DFT results

According to rVV10, vanadium on the molybdenum site (next to 2 S and 4 Te) in TiMo$_{3}$S$_{2}$Te$_{6}$ (space group Pm, #6) (1 in every 6 substituted) has a substitution energy of -0.11 eV.
According to TM, a (100)-oriented film of Sr$_{2}$Pd$_{2}$Bi$_{3}$ (slab thickness of about 11 Å, indexed in the ordered cell, Bi atoms nearest the surface replaced with As) (remark: doubtful) has a density of states within about 0.2 eV of the Fermi level of 0.287 states/eV per atom.
According to v2-sregTM, germanium on the tin site (Ge$_{Sn}$) in NiAs-type PtSn (6.25% Ge substitution) has a density of states within about 0.4 eV of the Fermi level of 0.356 states/eV per atom.
According to MS1, La$_{4}$PdPSeS (space group P2/m, #10) has a formation energy of -1.66 eV per atom.
According to GAM, a neutral silver self-interstitial (Ag_i) in Ag2CuSnSe4 (space group I-4) (32-atom cell, from the pure elements) (remark: doubtful: it includes the strain energy of another functional's geometry) has a formation energy of 0.77 eV.
At the PBEsol+DMFT level, V$_{3}$Se$_{4}$(110) surface (space group C2/m, #12) (6.4 Å slab) (remark: not the ground state) shows a calculated band gap of 0.00 eV.
At the LMBJ level, bismuth on the tellurium site (Bi$_{Te}$) in Mg$_{2}$Cd$_{2}$Se$_{3}$Te (space group R3m, #160) (1 in every 4 substituted) (remark: doubtful: the moment doesn't fit the electron count, so bands are partly filled on this k-mesh) shows a calculated widest gap near the Fermi level of 0.662 eV and a calculated gap between filled and empty levels of 0.000 eV.
At the DFT (LDA) level, selenium on the phosphorus site (Se$_{P}$) in Al$_{4}$N$_{3}$P (space group P3m1, #156) (1 in every 4 substituted) shows a density of states within about 0.4 eV of the Fermi level of 0.111 states/eV per atom.